DFT results

crystal & space group & method & result \\
\hline
Na$_{2}$Co$_{2}$(C$_{2}$O$_{4}$)$_{3}$·2H$_{2}$O & P2$_{1}$/c & r2SCAN+U+rVV10 & avg. Bader vol. (Na) 8.5 Å^3; avg. Bader vol. (Co) 9.5 Å^3; avg. Bader vol. (H) 1.7 Å^3; avg. Bader vol. (C) 5.1 Å^3; avg. Bader vol. (O) 16.1 Å^3 \\
Cs$_{5}$Au$_{4}$I & P4/mmm & r2SCAN & avg. Bader vol. (Cs) 37.0 Å^3; avg. Bader vol. (Au) 43.6 Å^3; avg. Bader vol. (I) 51.8 Å^3 \\
Sm2CF2 & P-3m1 & r2SCAN & avg. Bader vol. (Sm) 16.7 Å^3; avg. Bader vol. (C) 20.2 Å^3; avg. Bader vol. (F) 13.1 Å^3 \\
LaGaC & C2/m & r2SCAN & avg. Bader vol. (La) 22.6 Å^3; avg. Bader vol. (Ga) 23.6 Å^3; avg. Bader vol. (C) 15.3 Å^3 \\
MgHfNiCu & F-43m & r2SCAN & avg. Bader vol. (Mg) 5.4 Å^3; avg. Bader vol. (Hf) 15.0 Å^3; avg. Bader vol. (Ni) 20.7 Å^3; avg. Bader vol. (Cu) 19.6 Å^3 \\
chalconatronite (Na$_{2}$Cu(CO$_{3}$)$_{2}$·3H$_{2}$O) & - & r2SCAN+U+rVV10 & avg. Bader vol. (Na) 8.1 Å^3; avg. Bader vol. (Cu) 10.2 Å^3; avg. Bader vol. (H) 1.9 Å^3; avg. Bader vol. (C) 3.3 Å^3; avg. Bader vol. (O) 16.7 Å^3 \\
Ta$_{6}$RhIr$_{5}$ & Immm & r2SCAN & avg. Bader vol. (Ta) 13.0 Å^3; avg. Bader vol. (Rh) 16.7 Å^3; avg. Bader vol. (Ir) 19.0 Å^3 \\
Ti3Mo2Pd & P4/mmm & r2SCAN & avg. Bader vol. (Ti) 10.4 Å^3; avg. Bader vol. (Mo) 20.8 Å^3; avg. Bader vol. (Pd) 21.2 Å^3 \\
pyrite-type osmium ditelluride & - & r2SCAN & avg. Bader vol. (Os) 19.7 Å^3; avg. Bader vol. (Te) 23.6 Å^3 \\
cobalt(II) oxide & R-3m & r2SCAN+U & avg. Bader vol. (Co) 8.7 Å^3; avg. Bader vol. (O) 10.6 Å^3 \\
LaAu$_{4}$In$_{3}$ & R-3m & r2SCAN & avg. Bader vol. (La) 22.0 Å^3; avg. Bader vol. (Au) 25.4 Å^3; avg. Bader vol. (In) 18.7 Å^3 \\
Sc$_{2}$NbRu$_{3}$ & Cmmm & r2SCAN & avg. Bader vol. (Sc) 9.9 Å^3; avg. Bader vol. (Nb) 13.3 Å^3; avg. Bader vol. (Ru) 21.2 Å^3 \\
Sr$_{2}$Mg$_{3}$GaSn$_{4}$ & P-4m2 & r2SCAN & avg. Bader vol. (Sr) 22.6 Å^3; avg. Bader vol. (Mg) 8.0 Å^3; avg. Bader vol. (Ga) 25.1 Å^3; avg. Bader vol. (Sn) 45.5 Å^3 \\
Na2Pt(SeO3)2 & C2/m & r2SCAN & avg. Bader vol. (Na) 8.6 Å^3; avg. Bader vol. (Pt) 24.4 Å^3; avg. Bader vol. (Se) 17.2 Å^3; avg. Bader vol. (O) 15.3 Å^3 \\
Cr$_{2}$Rh$_{5}$Ir & Amm2 & r2SCAN & avg. Bader vol. (Cr) 9.4 Å^3; avg. Bader vol. (Rh) 14.6 Å^3; avg. Bader vol. (Ir) 16.6 Å^3 \\
Ba2InGeTe5 & Cmc21 & r2SCAN+rVV10 & avg. Bader vol. (Ba) 28.2 Å^3; avg. Bader vol. (In) 23.2 Å^3; avg. Bader vol. (Ge) 21.5 Å^3; avg. Bader vol. (Te) 43.0 Å^3 \\
YCo4Zn & F-43m & r2SCAN & avg. Bader vol. (Y) 13.4 Å^3; avg. Bader vol. (Co) 13.8 Å^3; avg. Bader vol. (Zn) 14.5 Å^3 \\
SrPdAl9 & P63/mmc & r2SCAN & avg. Bader vol. (Sr) 19.7 Å^3; avg. Bader vol. (Pd) 34.0 Å^3; avg. Bader vol. (Al) 16.9 Å^3 \\
Ti$_{2}$MnPd$_{9}$ & P4/mmm & r2SCAN & avg. Bader vol. (Ti) 9.5 Å^3; avg. Bader vol. (Mn) 11.2 Å^3; avg. Bader vol. (Pd) 16.4 Å^3 \\
K$_{3}$PaTa$_{2}$O$_{9}$ & P-3m1 & r2SCAN & avg. Bader vol. (K) 16.6 Å^3; avg. Bader vol. (Pa) 15.3 Å^3; avg. Bader vol. (Ta) 9.1 Å^3; avg. Bader vol. (O) 13.9 Å^3 \\
Ni$_{5}$CuGa$_{6}$ & Cmmm & r2SCAN & avg. Bader vol. (Ni) 12.1 Å^3; avg. Bader vol. (Cu) 11.9 Å^3; avg. Bader vol. (Ga) 12.1 Å^3 \\
Sr$_{2}$ScZrO$_{6}$ & P2$_{1}$/c & r2SCAN & avg. Bader vol. (Sr) 16.6 Å^3; avg. Bader vol. (Sc) 8.1 Å^3; avg. Bader vol. (Zr) 9.8 Å^3; avg. Bader vol. (O) 14.5 Å^3 \\
Cu$_{5}$Cr$_{2}$O$_{2}$(PO$_{4}$)$_{4}$ & C2/m & r2SCAN+U & avg. Bader vol. (Cu) 10.4 Å^3; avg. Bader vol. (Cr) 7.5 Å^3; avg. Bader vol. (P) 2.8 Å^3; avg. Bader vol. (O) 13.3 Å^3 \\
LaFeGe$_{3}$ & I4mm & r2SCAN & avg. Bader vol. (La) 21.4 Å^3; avg. Bader vol. (Fe) 14.0 Å^3; avg. Bader vol. (Ge) 20.2 Å^3 \\